Calculations on tetragonal ScCu<sub>2</sub>Co (space group P4/mmm) with SevenNet-l3i5 (machine-learned potential) yield a lowest optical phonon at the zone centre (negative if imaginary) of 123.9 cm⁻¹.
Calculations on cubic ordered Rb<sub>0.25</sub>Li<sub>0.75</sub>TaO<sub>3</sub> (space group Im-3) with GGA-PBEsol yield a bulk modulus of 133 GPa.
Calculations on Ba2SOCl2 (space group C2) with HSE06+D3 (remark: doubtful: two programs disagree under rev-vdW-DF2) yield a lattice constant b of 5.166 Å and a mean distance from the Ba site to its first shell of neighbours of 2.617 Å.
Calculations on TiAlO3 (space group Pnma) with MACE-MPA-0 (machine-learned potential) yield a bulk modulus of 215 GPa.
Calculations on Hf2SnSe4Te2 (space group C2/m) (on the lattice of Hf2TiSe4Te2) with rev-vdW-DF2 yield a density of states within about 0.2 eV of the Fermi level of 0.255 states/eV per atom.
With HSE, we obtain for tetragonal MnAu<sub>7</sub> (space group I4/mmm) a calculated band gap of 0.00 eV.
With HSE12, we obtain for NbMn2Ga (space group Fm-3m) (no spin) a density of states within about 0.4 eV of the Fermi level of 0.975 states/eV per atom and an energy relative to the ferromagnetic start of 2389 meV per Mn atom.
With vdW-DF, we obtain for orthorhombic CsMg<sub>2</sub>Sn<sub>2</sub>As<sub>3</sub> (space group Pmmm) (remark: doubtful: it includes the strain energy of another functional's geometry) a formation energy of -0.35 eV/atom.
With r²SCANh, we obtain for tetragonal In<sub>3</sub>P<sub>2</sub>As (space group I-4m2) a calculated band gap of 1.10 eV.
Calculations on Ga2AlB2N5 (space group R3m) with r²SCAN yield a lattice constant a of 2.944 Å, a lattice constant c of 36.09 Å, a density of 4.745 g/cm³, a mean distance to the nearest neighbour of 1.698 Å, a shortest distance from N to its first shell of neighbours of 1.499 Å and a longest distance from N to its first shell of neighbours of 1.932 Å.
With DFT-LDA, we obtain for MgVF6 (space group P4/mmm) (P4/mmm order with 33% unlike pairs) a calculated band gap of 0.00 eV.
Calculations on monoclinic ordered In<sub>0.75</sub>Ga<sub>0.25</sub>S (space group Cm) with PET-OMat-S+D3(BJ) (machine-learned potential) yield a volume of 25.0 Å³/atom.
Calculations on CoGaAl (space group P42/mmc) with HSE (remark: doubtful: it includes the strain energy of another functional's geometry) yield a formation energy of -0.22 eV/atom.
With r²SCAN, we obtain for trigonal diindium monoxide (space group P-3m1) an elastic constant C44 of -7.48 GPa.
Calculations on rhombohedral diantimony tritelluride (space group R-3m) with rev-vdW-DF2 yield a volume of 31.9 Å³/atom.
Calculations on hexagonal Mg<sub>6</sub>ZnGa<sub>2</sub> (space group P-62m) with GGA-PBEsol yield a density of states within about 0.2 eV of the Fermi level of 0.458 states/eV per atom.
With WC, we obtain for tetragonal ScMnPt<sub>2</sub> (space group P4/mmm) a magnetic moment of 0.97 μB/atom.
With GGA-PBEsol, we obtain for monoclinic ordered Ge<sub>0.75</sub>Si<sub>0.25</sub> (space group P2<sub>1</sub>/m) (ε<sub>biax</sub> = +2% in the (001) plane, all other strains zero) (remark: without LO-TO splitting) a highest zone-center phonon of 437 cm-1.
Calculations on tetragonal Co<sub>2</sub>TiSi<sub>2</sub> (space group I4/mmm) with GGA-PBEsol yield a lowest optical phonon at the zone centre (negative if imaginary) of 175.6 cm⁻¹.
With GGA-PBEsol, we obtain for orthorhombic ordered SiAs<sub>0.5</sub>P<sub>0.5</sub> (space group Amm2) a density of states within about 0.4 eV of the Fermi level of 0.212 states/eV per atom.
Calculations on monoclinic PtTaNbTe<sub>6</sub> (space group Cm) with PBEsol+DMFT yield a largest lasting moment of a d shell in the paramagnet of 0.039 μB, a largest instantaneous moment of a d shell of 1.740 μB and a mass enhancement of the quasiparticles of 1.033.
With PET-OMAD-S (machine-learned potential), we obtain for cubic Ir<sub>2</sub>HgGa (space group Pm-3m) a bulk modulus of 207 GPa.
With r²SCAN+rVV10, we obtain for orthorhombic Ni<sub>3</sub>Cu<sub>3</sub>Ga<sub>2</sub> (space group Pmmm) a density of states within about 0.2 eV of the Fermi level of 0.325 states/eV per atom.
Calculations on TaNbW2 (space group Fm-3m) with WC yield a volume of 16.6 Å³/atom.
With LAK, we obtain for orthorhombic LaZrNO<sub>2</sub> (space group Pmma) a volume of 14.8 Å³/atom.
With MACE-MPA-0 (machine-learned potential), we obtain for hexagonal Y<sub>3</sub>NiZn<sub>2</sub>Al<sub>3</sub> (space group P-62m) (uniaxial strain ∥ [0001]: +2%, transverse dimensions constant) an energy relative to the unstrained cell of 2.749 meV/atom and a uniaxial stress, positive in tension of 2.226 GPa.
With PET-OMat-S (machine-learned potential), we obtain for hexagonal CrMoP<sub>2</sub> (space group P-6m2) (P-6m2-type order, 19% pairs of dissimilar atoms) a volume of 13.5 Å³/atom.
Calculations on monoclinic GeFBr (space group C2/m) with TASK (remark: doubtful) yield an electron effective mass of 0.62 m_e.
Calculations on Ca3Au2Zn2Sb4 (space group P-3m1) with optB88-vdW yield a density of states within about 0.4 eV of the Fermi level of 0.121 states/eV per atom.
With TPSS, we obtain for tetragonal ordered ZrSi<sub>0.5</sub>Ge<sub>0.5</sub>O<sub>4</sub> (space group I-4m2) an onset of strong absorption (10 per μm) of 5.057 eV, a reflectance at 589 nm of 12.90 %, a refractive index at 589 nm of 2.121, an extinction coefficient at 589 nm of 0.000, a refractive index at 193 nm of 2.393 and an extinction coefficient at 193 nm of 0.994.
With LAK, we obtain for hexagonal Ti<sub>2</sub>GeN (space group P6<sub>3</sub>/mmc) a density of states within about 0.2 eV of the Fermi level of 0.484 states/eV per atom.
With WC, we obtain for monoclinic MgCuAlTe<sub>3</sub> (space group Cm) an electron effective mass of 0.14 m_e.